With r²SCAN on HSE06 geometries, we obtain for the V_Mg–Sc_Mg center in MgO (space group No. 225) (charge 0, spin 1/2, about Cs symmetry, nucleus: O with 6 Mg at 2.08 to 2.14 Å, 2.94 Å from the atom with the most spin, mean of 2 alike) (remark: HSE06, which gave the structure, may spread the hole too far) a ¹⁷O quadrupole coupling constant of -0.71 MHz and a Voronoi spin population of the atom of 0.033 electrons.
With DFT-HSE06, we obtain for the Cuᵢ–Sr_Hf center in monoclinic HfO₂ (charge 0, spin 1/2, about C1 symmetry, nucleus: O with 1 Cu at 1.93 Å and 3 Hf at 2.12 to 2.21 Å, 1.93 Å from the atom with the most spin) (remark: the sign means little, as η is near 1) a ¹⁷O quadrupole coupling constant of -3.13 MHz and an EFG asymmetry parameter η of 0.90.
With r²SCAN on HSE06 geometries, we obtain for the Oᵢ–Si_Zr center in monoclinic ZrO₂ (space group No. 14) (charge -1, spin 1/2, about C1 symmetry, nucleus: O with 4 Zr at 2.15 to 2.26 Å and 1 O at 2.37 Å, 3.95 Å from the atom with the most spin) (remark: this charge is never the stable one) a ¹⁷O quadrupole coupling constant of 1.25 MHz and a Voronoi spin population of the atom of 0.017 electrons.
Calculations on Hg on Al's site in alpha-Al2O3 (space group R-3c) (charge +2, spin 1/2, about C1 symmetry, nucleus: O with 4 Al at 1.86 to 1.98 Å, 2.53 Å from the atom with the most spin) with r²SCAN on HSE06 geometries yield a ¹⁷O quadrupole coupling constant of 1.74 MHz and a Voronoi spin population of the atom of 0.053 electrons.
Calculations on the Si_Ge–F_O center in quartz-type GeO₂ (charge 0, spin 1/2, about C1 symmetry, nucleus: O with 2 Ge at 1.74 to 1.75 Å, 3.37 Å from the atom with the most spin) with r²SCAN on HSE06 geometries (remark: this charge is never the stable one) yield a ¹⁷O quadrupole coupling constant of -7.42 MHz and a Voronoi spin population of the atom of 0.010 electrons.
With DFT-HSE06, we obtain for the Zn_Ga–Fe_Ga center in monoclinic Ga₂O₃ (charge +2, spin 3, on the Ga site with 4 O at a mean 1.84 Å and the Ga site with 6 O at a mean 2.00 Å, about C1 symmetry, nucleus: O with 3 Ga at 1.87 to 2.04 Å, 5.77 Å from the atom with the most spin) (remark: the ground state is unsure; the sign means little, as η is near 1) a ¹⁷O quadrupole coupling constant of 0.71 MHz and an EFG asymmetry parameter η of 0.92.
With DFT-HSE06, we obtain for Ni on Hf's site in HfSiO4 (space group I41/amd) (charge -2, spin 1, about C2v symmetry, nucleus: O with 1 Si at 1.61 Å, 1 Hf at 2.16 Å and 1 Ni at 2.20 Å, 2.2 Å from the atom with the most spin, mean of 2 alike) (remark: the sign means little, as η is near 1) a ¹⁷O quadrupole coupling constant of -2.83 MHz and an EFG asymmetry parameter η of 0.97.
With r²SCAN on HSE06 geometries, we obtain for the point defect Si_Y in cubic Y₂O₃ (charge +2, spin 1/2, on the Y site with 6 O at a mean 2.28 Å, about C1 symmetry, nucleus: O with 4 Y at 2.21 to 2.37 Å, 2.67 Å from the atom with the most spin) a ¹⁷O quadrupole coupling constant of -1.58 MHz and a Voronoi spin population of the atom of 0.113 electrons.
With PBEsol on HSE06 geometries, we obtain for the V_O–W_Hf center in ordered Hf₀.₅Zr₀.₅O₂ (space group No. 7) (polar orthorhombic phase, Hf and Zr in alternate (001) planes, charge +3, spin 1/2, on the O site with 2 Hf and 2 Zr at a mean 2.19 Å, about C1 symmetry, nucleus: O with 1 W at 1.98 Å and 2 Zr at 2.08 to 2.21 Å, 1.98 Å from the atom with the most spin) (remark: the sign means little, as η is near 1) a ¹⁷O quadrupole coupling constant of 2.31 MHz.
With DFT-HSE06, we obtain for F on O's site next to interstitial H in ZrSiO4 (space group I41/amd) (charge +1, spin 1/2, about C1 symmetry, nucleus: O with 1 Si at 1.61 Å and 2 Zr at 2.20 to 2.23 Å, 2.2 Å from the atom with the most spin) (remark: this charge is never the stable one; the sign means little, as η is near 1) a ¹⁷O quadrupole coupling constant of 2.83 MHz and an EFG asymmetry parameter η of 0.91.
With r²SCAN on HSE06 geometries, we obtain for the Liᵢ–Mg_Si center in α-quartz SiO₂ (space group No. 154) (charge 0, spin 1/2, about C1 symmetry, nucleus: O with 2 Si at 1.60 to 1.63 Å, 2.53 Å from the atom with the most spin) a ¹⁷O quadrupole coupling constant of -4.53 MHz and a Voronoi spin population of the atom of 0.064 electrons.
Calculations on the Y_Ti–Al_Ti center in anatase (TiO₂) (charge -1, spin 1/2, about Cs symmetry, nucleus: O with 3 Ti at 1.92 to 2.00 Å, 2.69 Å from the atom with the most spin, mean of 2 alike) with PBEsol on HSE06 geometries (remark: this charge is never the stable one; the sign means little, as η is near 1) yield a ¹⁷O quadrupole coupling constant of -1.05 MHz.
Calculations on N on O's site in bixbyite In2O3 (space group Ia-3) (charge +2, spin 1/2, about C1 symmetry, nucleus: O with 1 N at 1.39 Å and 2 In at 2.21 to 2.48 Å, 1.39 Å from the atom with the most spin) with r²SCAN on HSE06 geometries yield a ¹⁷O quadrupole coupling constant of -10.8 MHz and a Voronoi spin population of the atom of 0.249 electrons.
Calculations on the In_Sn–In_Sn center in cassiterite (SnO₂) (charge +1, spin 3/2, about C1 symmetry, nucleus: O with 2 Sn at 2.16 to 2.18 Å and 1 In at 2.30 Å, 3.37 Å from the atom with the most spin) with r²SCAN on HSE06 geometries (remark: a lower, rearranged state exists; a state with opposed spins is lower; the ground state is unsure) yield a ¹⁷O quadrupole coupling constant of -10.3 MHz and a Voronoi spin population of the atom of 0.744 electrons.
With r²SCAN on HSE06 geometries, we obtain for the point defect Sc_La in A-La₂O₃ (charge +1, spin 1/2, about Cs symmetry, nucleus: O with 5 La at 2.74 to 2.80 Å and 6 O at 3.00 to 3.13 Å, with the most spin) a ¹⁷O quadrupole coupling constant of -13.7 MHz and a Voronoi spin population of the atom of 0.752 electrons.